Simulation summary

orthorhombic Y2ZrCo (Pnma, No. 62); r2SCAN meta-GGA; atomic volume 24 Å^3/atom
triclinic FeNi3Pt (P-1, No. 2); r2SCAN meta-GGA; atomic volume 12 Å^3/atom
monoclinic Mn4O7F (P2_1, No. 4); r²SCAN+U; atomic volume 10 Å^3/atom
monoclinic Na7Ga2P5 (P2_1/m, No. 11); r2SCAN meta-GGA; atomic volume 20 Å^3/atom
MgZn2Ga2 (I4/mmm); r2SCAN meta-GGA; atomic volume 17 Å^3/atom
monoclinic Y3NiAu (C2/m, No. 12); r2SCAN meta-GGA; atomic volume 24 Å^3/atom
rhombohedral TiAgB (R-3m, No. 166); r2SCAN meta-GGA; atomic volume 13 Å^3/atom
cubic La3Pd3Bi4 (I-43d, No. 220); r²SCAN+rVV10; atomic volume 26 Å^3/atom
hexagonal NaCm3SiS7 (P6_3, No. 173); r2SCAN meta-GGA; atomic volume 21 Å^3/atom
monoclinic TmAc2ScS6 (P2_1/c, No. 14); r2SCAN meta-GGA; atomic volume 25 Å^3/atom
tetragonal Sc2Ir4GaAl (P4/mmm, No. 123); r2SCAN meta-GGA; atomic volume 15 Å^3/atom
monoclinic C22H27Cl2NPb (C2, No. 5); r²SCAN+rVV10; atomic volume 10 Å^3/atom
AuSc2NpO8 (C2/m); r2SCAN meta-GGA; atomic volume 13 Å^3/atom
orthorhombic LaTiS3 (Pnma, No. 62); r2SCAN meta-GGA; atomic volume 20 Å^3/atom
double perovskite Cs2AgInBr6 (Fm-3m); r²SCAN+rVV10; atomic volume 33 Å^3/atom
triclinic LaAl2B28 (P1, No. 1); r2SCAN meta-GGA; atomic volume 8 Å^3/atom